Computed values

Within r²SCAN with half a core hole, the O atom (of those within 4 Å) whose 1s level changes most at an O vacancy (charge 0) in amorphous In-Ga-Zn oxide (In:Ga:Zn = 2:1:3) (remark: such values missed their lab check; a learned potential made the glass; some sites may ionize in a larger cell; some sites include a lasting rearrangement of the glass) is found to have a centre of gravity of the oxygen K-edge absorption spectrum in the range 528–548 eV (broadened by 1 eV, calibrated to the experimental ZnO peak), mean for the 4 sites with 2 In and 2 Zn nearest neighbours of 538.42 eV, a 5-site mean of the normalised first moment M1/M0 of the O K-edge XAS for absorbers bonded to 1 In, 1 Ga and 2 Zn (528–548 eV integration window, 1 eV broadening, calibrated against the measured ZnO peak) of 538.76 eV, an O K-edge onset shift relative to the same atom without the defect, averaged over 27 sites of -0.46 eV, a change in onset energy of an atom's O K-edge absorption on introducing the defect, lowest of 27 sites of -1.31 eV, a ΔE_onset (O K-edge XAS, same atom with defect minus without, max over 27 sites) of 0.03 eV and a spread (1 s.d.) of the X-ray absorption onset shift at the oxygen K edge among 27 sites of 0.30 eV.
A random O atom in low-density amorphous InGaZnO₄ (5.53 g/cm³) (defects: none) was studied in LAK with a full core hole on r²SCAN geometries (remark: such values missed their lab check; a learned potential made the glass), where its centre of gravity of the oxygen K-edge absorption spectrum in the range 528–548 eV (broadened by 1 eV, calibrated to the experimental ZnO peak), mean for the 5 sites with 2 Ga and 1 Zn nearest neighbours equals 538.65 eV, its centre of gravity of the oxygen K-edge absorption spectrum in the range 528–548 eV (broadened by 1 eV, calibrated to the experimental ZnO peak), mean for the 5 sites with 1 Ga and 2 Zn nearest neighbours equals 538.58 eV, its centre of gravity of the oxygen K-edge absorption spectrum in the range 528–548 eV (broadened by 1 eV, calibrated to the experimental ZnO peak), mean for the 4 sites with 1 Ga and 3 Zn nearest neighbours equals 538.51 eV, its 5-site mean of the normalised first moment M1/M0 of the O K-edge XAS for absorbers bonded to 2 In, 1 Ga and 1 Zn (528–548 eV integration window, 1 eV broadening, calibrated against the measured ZnO peak) equals 538.39 eV and its centre of gravity of the oxygen K-edge absorption spectrum in the range 528–548 eV (broadened by 1 eV, calibrated to the experimental ZnO peak), mean for the 5 sites with 2 In and 2 Zn nearest neighbours equals 538.25 eV.
Within r²SCAN with a full core hole, the O atom (of those within 4 Å) whose 1s level changes most at an O vacancy (charge 0) in amorphous indium gallium zinc oxide with an atomic ratio of In:Ga:Zn = 1:1:4 (remark: such values missed their lab check; a learned potential made the glass; some sites may ionize in a larger cell; some sites include a lasting rearrangement of the glass) is found to have a centre of gravity of the oxygen K-edge absorption spectrum in the range 528–548 eV (broadened by 1 eV, calibrated to the experimental ZnO peak), mean for the 5 sites with 1 Ga and 3 Zn nearest neighbours of 538.56 eV, a centre of gravity of the oxygen K-edge absorption spectrum in the range 528–548 eV (broadened by 1 eV, calibrated to the experimental ZnO peak), mean for the 3 sites with 2 In and 2 Zn nearest neighbours of 538.50 eV, a 3-site mean of the normalised first moment M1/M0 of the O K-edge XAS for absorbers bonded to 1 In, 1 Ga and 2 Zn (528–548 eV integration window, 1 eV broadening, calibrated against the measured ZnO peak) of 538.70 eV, a spectral center of mass of the oxygen K-edge XAS within 528–548 eV, after 1 eV broadening and alignment to the measured ZnO peak, mean over the 5 oxygen sites 4-fold coordinated by zinc of 538.48 eV, an O K-edge onset shift relative to the same atom without the defect, averaged over 25 sites of -0.21 eV and a change in onset energy of an atom's O K-edge absorption on introducing the defect, lowest of 25 sites of -0.70 eV.